r²SCAN run on Hf7ZrO16 in P1, #1, temp. 300 K finished: frequency at 50% cumulative lattice thermal conductivity for 100 nm grains = 81 cm-1, frequency at 90% cumulative lattice thermal conductivity for 100 nm grains = 354 cm-1
r2SCAN+rVV10 run on TlLuSe2 in R-3m, #166, temp. 600 K finished: frequency at 50% cumulative lattice thermal conductivity for 100 nm grains = 51 cm-1, frequency at 90% cumulative lattice thermal conductivity for 100 nm grains = 148 cm-1
r2SCAN+rVV10 run on CrTeSe4 in C2/m, #12, temp. 600 K finished: frequency at 50% cumulative lattice thermal conductivity for 100 nm grains = 58 cm-1, frequency at 90% cumulative lattice thermal conductivity for 100 nm grains = 110 cm-1
r2SCAN+U run on ScZrMoO6 in P42nm, at 300 K finished: frequency at 50% cumulative lattice thermal conductivity for 100 nm grains = 108 cm-1, frequency at 90% cumulative lattice thermal conductivity for 100 nm grains = 254 cm-1
r²SCAN run on BaSr2In6O12 in P-6, #174, temp. 600 K finished: frequency at 50% cumulative lattice thermal conductivity for 100 nm grains = 76 cm-1, frequency at 90% cumulative lattice thermal conductivity for 100 nm grains = 188 cm-1
r2SCAN+U run on SrCrAsO6 in P312, #149, temp. 600 K finished: frequency at 50% cumulative lattice thermal conductivity for 100 nm grains = 74 cm-1, frequency at 90% cumulative lattice thermal conductivity for 100 nm grains = 239 cm-1
r²SCAN run on takedaite (tricalcium borate), temp. 300 K finished: frequency at 50% cumulative lattice thermal conductivity for 100 nm grains = 145 cm-1, frequency at 90% cumulative lattice thermal conductivity for 100 nm grains = 374 cm-1
r²SCAN run on Ca5V3O13 in P63/m, #176, temp. 300 K finished: frequency at 50% cumulative lattice thermal conductivity for 100 nm grains = 66 cm-1, frequency at 90% cumulative lattice thermal conductivity for 100 nm grains = 254 cm-1
r²SCAN run on Ca3Al2N4 in Pnna, #52, temp. 300 K finished: frequency at 50% cumulative lattice thermal conductivity for 100 nm grains = 105 cm-1, frequency at 90% cumulative lattice thermal conductivity for 100 nm grains = 457 cm-1
r²SCAN run on SrSnS3 in Pnma, at 600 K finished: frequency at 50% cumulative lattice thermal conductivity for 100 nm grains = 52 cm-1, frequency at 90% cumulative lattice thermal conductivity for 100 nm grains = 140 cm-1
r²SCAN run on BaLaZrN3 in P21/m, #11, temp. 300 K finished: frequency at 50% cumulative lattice thermal conductivity for 100 nm grains = 72 cm-1, frequency at 90% cumulative lattice thermal conductivity for 100 nm grains = 319 cm-1
r2SCAN+U run on MnCr2SnO6 in R3, at 600 K finished: frequency at 50% cumulative lattice thermal conductivity for 100 nm grains = 92 cm-1, frequency at 90% cumulative lattice thermal conductivity for 100 nm grains = 227 cm-1
r²SCAN run on Ca6Sn2NH in Fm-3m, #225, temp. 300 K finished: frequency at 50% cumulative lattice thermal conductivity for 100 nm grains = 68 cm-1, frequency at 90% cumulative lattice thermal conductivity for 100 nm grains = 181 cm-1
r2SCAN+U run on PdCrSbO6 in P42nm, #102, temp. 300 K finished: frequency at 50% cumulative lattice thermal conductivity for 100 nm grains = 123 cm-1, frequency at 90% cumulative lattice thermal conductivity for 100 nm grains = 264 cm-1
r²SCAN run on Sr2GaNbO6 in C2/m, at 300 K finished: frequency at 50% cumulative lattice thermal conductivity for 100 nm grains = 156 cm-1, frequency at 90% cumulative lattice thermal conductivity for 100 nm grains = 356 cm-1
r²SCAN run on Tl2Cu2NpS4 in C2/m, at 300 K finished: frequency at 50% cumulative lattice thermal conductivity for 100 nm grains = 40 cm-1, frequency at 90% cumulative lattice thermal conductivity for 100 nm grains = 229 cm-1